Crystal	Space group	System	Functional	Remark	Result
hydroxyl-covered monoclinic ZrO2(-111) with a bridging OH density of 4.5 × 10¹⁴ cm⁻²	-	B atom (bonded to 3 Cl, and to O of the surface) of intact adsorbed BCl3, adsorbate coverage of 0.75 per nm²	r²SCAN ΔSCF on r²SCAN+rVV10 geometries	its lab check passed, but had no case like this; a bond of the surface opens	BE(B 1s) relative to E_vac of the surface prior to adsorption (single-line experimental calibration) 197.98 eV
aqueous acid attack by H3O⁺ on cluster-modeled WO3 (WO2(OH)-OWO2OH) with hydrolytic W-O bond rupture	-	2 additional explicit water molecules, 1 M etchant, hydrolysis	ωB97M-V/SMD//B3LYP-D4	this method missed its lab check; includes the metal's uptake of water; the metal may hold too few waters; forms with a further bridge, which can be much lower, were left out	reactant complex (RC) electronic energy relative to infinitely separated reactants -85.3 kJ/mol; transition-state electronic energy for W–O bond cleavage relative to separated reactants -51.0 kJ/mol; ΔE_elec of the product complex vs. separated reactants -50.2 kJ/mol
a 6-layer stack of WS2 in AbA CaC BcB CaC AbA BcB stacking	-	sites lettered from the bottom, anions in capitals	r²SCAN+rVV10	not checked against measurements	projected weight of the highest-energy valence band state on layer 6 from the bottom 12 %; CBM at 0.53 of Γ→K vs. vacuum (top surface) -4.189 eV; projected weight of the lowest-energy conduction band state on layer 1 from the bottom 5 %; projected weight of the lowest-energy conduction band state on layer 2 from the bottom 21 %; projected weight of the lowest-energy conduction band state on layer 3 from the bottom 41 %; projected weight of the lowest-energy conduction band state on layer 4 from the bottom 24 %
TiN(111) with NH adsorbed at 100% of the lattice positions that the next N atoms would occupy	-	Cl atom (bonded to Zr; accepting an H bond from N; one of 4 alike) of intact adsorbed ZrCl4, adsorbate coverage of 1.08 per nm²	PBEsol ΔSCF on r²SCAN+rVV10 geometries	not checked against measurements; an idealized termination	Cl 2p3/2 BE shift (after adding the work function of the surface without adsorbates, reference: Cl attached to Zr in ZrCl4 vapor) -5.51 eV
bare Cu(111)	-	surface Cu atom (bonded to H and 9 Cu; 0.1 Å below the adsorbate-free surface's top heavy atom; one of 2 alike) beside the adsorbed product of the step SiH3(NiPr2) → SiH3* + NiPr2*, coverage 1.14 per nm²	r²SCAN on r²SCAN+rVV10 geometries	the product may have lower forms	ground-state q_Bader(Cu) 0.03 e; Bader charge of Cu with the core hole (hole charge included) 0.52 e
the reaction SiHCl3* → SiCl3* + H* on Si-terminated NbSi2(10-12) precovered with 16.3 F per nm²	-	1.53 nm² cell	rev-vdW-DF2	this method missed its lab check on clean surfaces' barriers; the layer has a lower arrangement that the search missed; the barrier may be too high, as the path starts above the reactants' lowest state; the surface itself rearranges; the layer rearranges into a higher form than its reference, and a lower one may exist; may include a further rebuilding of the surface	E_a,app (from the gas-phase reactant) 3.14 eV
molybdenum (Mo)	Im-3m	ordered alloy with Ge on 1 of 16 Mo sites, Mo15Ge cell in Pm-3m, no net charge, uniaxial-stress tension in [100], other stress components zero	r²SCAN	not checked against measurements; earlier instabilities weren't tested	ideal tensile strength (ITS, first local maximum in true stress) 25.5 GPa; engineering tensile strain at peak stress 12.5 %; relative change in ideal tensile strength (ITS) compared with the undoped material -19.3 %
CoSi2	Fm-3m	Bi migration by the vacancy mechanism, on Si's site, paired with a vacancy of Si, rich limits set by the pure elements or spontaneous vacancies, ignoring other compounds	PBEsol on r²SCAN geometries	the same calculation in r2SCAN missed its lab check; diffusion in real samples may be far faster	E_a for diffusion, equilibrium c_v, Co-rich 2.02 eV; E_a for diffusion, equilibrium c_v, Si-rich 2.89 eV